Calculated properties

tetragonal Ni3Al4 (I4/mmm, No. 139) by r2SCAN → atomic volume 13.1 Å3/atom
orthorhombic Li2Ni2(SO4)3 (Pbcn, No. 60) by r2SCAN+U → atomic volume 11.8 Å3/atom